According to r2SCAN on HSE06 geometries, a defect pair of Y on the Hf site and La on the Hf site (Y<sub>Hf</sub>–La<sub>Hf</sub>) in HZO (space group Pc) (polar orthorhombic phase, Hf and Zr in alternate (001) planes, charge -1, spin 1/2, about C1 symmetry, nucleus: Zr with 7 O at 2.04 to 2.30 Å, 4.04 Å from the atom with the most spin) (remark: this charge is never the stable one) has a quadrupolar coupling constant of ⁹¹Zr of 22.6 MHz and a ∫(ρ↑ − ρ↓) dV over the atom's Voronoi cell of 0.008 electrons.

At the r2SCAN on HSE06 geometries level, a defect pair of Ti on the Zr site and C on the O site (Ti<sub>Zr</sub>–C<sub>O</sub>) in m-zirconia (charge +1, spin 1/2, on the O site with 3 Zr at a mean 2.09 Å, about C1 symmetry, nucleus: Zr with 7 O at 2.03 to 2.38 Å, 3.16 Å from the atom with the most spin) (remark: not checked against measurements; this charge is never the stable one) shows a quadrupolar coupling constant of ⁹¹Zr of -41.5 MHz.